Computed values

r2SCAN meta-GGA run on LiScTeSe (space group P3m1) finished: total magnetic moment per atom = 0.00 Bohr magnetons per atom
r2SCAN meta-GGA run on trigonal FeY6Si2S14 (space group No. 143) (remark: the magnetic order is undecided) finished: total magnetic moment per atom = 0.17 Bohr magnetons per atom
r2SCAN meta-GGA run on trigonal MoTiAs2 (space group No. 164) finished: total magnetic moment per atom = 0.00 Bohr magnetons per atom
r2SCAN meta-GGA run on triclinic BiLaSrBaO6 (space group No. 2) finished: total magnetic moment per atom = 0.00 Bohr magnetons per atom
r2SCAN meta-GGA run on cubic Rh4CsSb12 (space group No. 204) finished: total magnetic moment per atom = 0.00 Bohr magnetons per atom
r2SCAN+U run on triclinic Ni3MgB4O10 (space group No. 1) finished: total magnetic moment per atom = 0.00 Bohr magnetons per atom
DFT (PBEsol) run on cubic AuHf (space group No. 221) finished: total magnetic moment per atom = 0.00 Bohr magnetons per atom
r2SCAN meta-GGA run on ScPt8P2 (space group C2/m) finished: total magnetic moment per atom = 0.00 Bohr magnetons per atom
HSE06 hybrid DFT run on ilmenite-type CuVO3 (space group R-3) finished: total magnetic moment per atom = 0.00 Bohr magnetons per atom
r2SCAN+rVV10 run on monoclinic Cd2HgSe3 (space group No. 9) finished: total magnetic moment per atom = 0.00 Bohr magnetons per atom
HSE06 hybrid DFT run on rhombohedral GaY2Te (space group No. 166) finished: total magnetic moment per atom = 0.00 Bohr magnetons per atom
r2SCAN meta-GGA run on orthorhombic CdCa3O4 (space group No. 65) finished: total magnetic moment per atom = 0.00 Bohr magnetons per atom